compound  space group  method  remark  result  experimental value
BaTcO₄  #88  DFT-r2SCAN  -  Tc quadrupolar coupling magnitude 24.7 MHz; highest pure quadrupole resonance frequency of technetium 4.11 MHz; electric field gradient Vzz at O 5.44 ×10²¹ V/m²; EFG asymmetry parameter η at the O site 0.97; O quadrupolar coupling magnitude 3.37 MHz; highest pure quadrupole resonance frequency of oxygen 0.896 MHz  -
Ba₃Sc₂PuO₉  #164  DFT-r2SCAN  -  formation energy per atom -3.35 eV/atom  -
Ti₃Ta₂Co₂  #12  DFT-r2SCAN  -  number of 3d electrons per titanium atom in filled states 2.9; normalized first moment of the occupied Ti 3d projected density of states about EF -1.90 eV; number of 5d electrons per tantalum atom in filled states 4.1; normalized first moment of the occupied Ta 5d projected density of states about EF -2.11 eV; number of 3d electrons per cobalt atom in filled states 7.9; normalized first moment of the occupied Co 3d projected density of states about EF -2.45 eV  -
Ca₂IrPtAl₄  #38  DFT-r2SCAN  -  DOS at EF 0.44 per eV per atom  -
MgAg₃Sn  #63  DFT-r2SCAN  -  unscreened Drude plasma energy 6.15 eV; lowest of the three principal unscreened plasma energies 5.79 eV; lowest plasmon energy 9.67 eV; quasi-static Q_LSPR (−ε1/ε2) at 633 nm 0.69; absorptance averaged over the solar spectrum in the opaque limit 28 %; light transmittance τv of a 10 nm layer 24 %  -
AgIn₂SbTe₂  #119  r2SCAN+rVV10  -  energy separation between the two highest valence bands 0.00 eV  -
Fr₄KP₄  #8  r2SCAN+rVV10 shifted to the HSE06 gap  -  computed absorption onset relative to the band gap 0.22 eV; direct absorption onset at α = 10 μm⁻¹ 0.79 eV; direct absorption coefficient at 589 nm 9.9 per μm; theoretical maximum power conversion efficiency of a 0.5 μm thick solar cell from direct absorption 14.3 %  -
Na2AgYBr6  R3  r2SCAN+rVV10  -  formation energy per atom -1.64 eV/atom  -
Ni2PdGe2  Immm  DFT-r2SCAN  -  unscreened Drude plasma energy 5.47 eV; lowest of the three principal unscreened plasma energies 4.43 eV; lowest plasmon energy 18.38 eV; quasi-static Q_LSPR (−ε1/ε2) at 633 nm 0.15; absorptance averaged over the solar spectrum in the opaque limit 42 %; light transmittance τv of a 10 nm layer 30 %  -
Mg2Ni2Al  C2/c  DFT-r2SCAN  -  average volume per atom 15.2 A^3/atom  -
C₁₅H₁₄ClN  #9  r2SCAN+rVV10  -  convex hull distance ΔE_hull 204 meV atom⁻¹; cohesive energy per atom 5.02 eV/atom; ρ_calc 1.33 g/cm^3  -
C18H18N2O  P21  r2SCAN+rVV10  -  number of 2p electrons per carbon atom in filled states 2.8; DOS-weighted average of E − E_VBM over occupied C 2p states -5.09 eV; number of 1s electrons per hydrogen atom in filled states 0.7; DOS-weighted average of E − E_VBM over occupied H 1s states -5.70 eV; number of 2p electrons per oxygen atom in filled states 4.6; DOS-weighted average of E − E_VBM over occupied O 2p states -4.36 eV  -
Tl₃BS₃  #11  DFT-r2SCAN  -  conduction-band effective mass along b 0.23 mₑ; conduction-band effective mass at 13° from the a axis 0.31 mₑ; electron effective mass in a direction tilted 13 degrees from the perpendicular to the ab plane 1.2 mₑ  -
AlTeS₃  #14  r2SCAN+rVV10  -  convex hull distance ΔE_hull 67 meV atom⁻¹; cohesive energy per atom 3.66 eV/atom; ρ_calc 3.33 g/cm^3; SOC-corrected formation energy -0.559 eV/atom  -
La₁₂ZnSn₃  #123  DFT-r2SCAN  -  Drude plasma frequency 3.15 eV; rms electron group velocity at EF 3.06 ×10⁵ m/s; resistivity–mean free path product (ρλ) 16.8 ×10⁻¹⁶ Ω m²; plasma frequency along the direction where it is lowest 2.90 eV; maximum plasma frequency 3.26 eV; product of resistivity and electron mean free path along the most favourable axis 15.7 ×10⁻¹⁶ Ω m²  -
Ti3Cu4In  P4/mmm  DFT-r2SCAN  -  Drude plasma frequency 3.49 eV; rms electron group velocity at EF 3.51 ×10⁵ m/s; resistivity–mean free path product (ρλ) 15.2 ×10⁻¹⁶ Ω m²; plasma frequency along the direction where it is lowest 2.84 eV; maximum plasma frequency 3.78 eV; product of resistivity and electron mean free path along the most favourable axis 13.2 ×10⁻¹⁶ Ω m²  -
U₃Cu₄Ge₄  #71  DFT-r2SCAN  -  electronic density of states N(EF) with SO coupling 0.50 per eV per atom  -
ZrCuSi  #62  DFT-r2SCAN  metallic, and in good metals electrons carry most of the heat  ratio of bulk modulus to shear modulus 1.70; longitudinal elastic wave velocity (vl) 6.51 km s⁻¹; transverse elastic wave velocity vt 3.74 km s⁻¹; Debye sound velocity vD 4.16 km s⁻¹; Debye temperature TD 497 K; amorphous limit of the lattice thermal conductivity 1.3 W m-1 K-1  -
C₁₁H₉F₃N₄O₂  #2  r2SCAN + spin-orbit coupling  -  r²SCAN bandgap including SOC 1.71 eV  -
La₃ONSe₂  #12  DFT-r2SCAN  -  B0 50 GPa  -
C15 TaCo₂  #227  DFT-r2SCAN  -  modulus of rigidity 101 GPa; Young's modulus 264 GPa; Poisson's ratio (μ) 0.31; ρ_calc 12.9 g/cm^3; hydrostatic bulk modulus 229 GPa; Ranganathan–Ostoja-Starzewski anisotropy index 0.24  TaCo2 (α, MgZn2 type, P63/mmc): density = 12.73 g/cm³ (X-ray density, X-ray diffraction)
Ca₂Au₄InGa₃  #115  DFT-r2SCAN  -  mean net atomic charge of Ca from Bader analysis 1.47 e; mean net atomic charge of Au from Bader analysis -1.09 e; mean net atomic charge of In from Bader analysis 0.44 e; mean net atomic charge of Ga from Bader analysis 0.33 e  -
KGdSiTe₄  #4  r2SCAN+rVV10 shifted to the HSE06 gap  -  long-wavelength refractive index 2.66; clamped-ion dielectric permittivity ε(∞) 7.08; index of refraction n for 589 nm light 3.09; birefringence Δn at long wavelengths 0.204; optical anisotropy Δn (589 nm) 0.415; direct absorption onset at α = 1 μm⁻¹ 2.01 eV  -
Hf2Ni3AuAl2  P3m1  DFT-r2SCAN  -  CIE L* 71; CIELAB a* -4; b* -4; CIELAB chroma C* 5  -
SrMgAl3  I-4m2  DFT-r2SCAN  -  modulus of rigidity 41.4 GPa; Young's modulus 98.0 GPa; Poisson's ratio (μ) 0.18; ρ_calc 2.72 g/cm^3; hydrostatic bulk modulus 51.2 GPa; Ranganathan–Ostoja-Starzewski anisotropy index 0.15  -
Ba₅Sr₅Mg₂  #12  DFT-r2SCAN  -  average volume per atom 53.8 A^3/atom  -
VNi₅  #12  DFT-r2SCAN  -  modulus of rigidity 100 GPa; Young's modulus 263 GPa; Poisson's ratio (μ) 0.31; ρ_calc 8.90 g/cm^3; hydrostatic bulk modulus 233 GPa; Ranganathan–Ostoja-Starzewski anisotropy index 1.1  -
EuRh₆Si₄  #187  DFT-r2SCAN  -  average volume per atom 14.6 A^3/atom  -
TbYCF₂  #156  DFT-r2SCAN  4f levels left out  computed minimum direct band gap 1.52 eV  -
GaNpCl4  R-3m  DFT-HSE06  -  computed E_gap 3.40 eV  -
AmP3O9  C2221  DFT-r2SCAN  -  absolute value of the spin moment μS at the Am site (SOC included) 5.28 μB  -
CaLaSi  Pnma  DFT-r2SCAN  -  Ca 3d PDOS at EF (states/eV/Ca atom) 0.20; La 5d PDOS at EF (states/eV/La atom) 0.39; La 4f PDOS at EF (states/eV/La atom) 0.034; Si 3p PDOS at EF (states/eV/Si atom) 0.10  -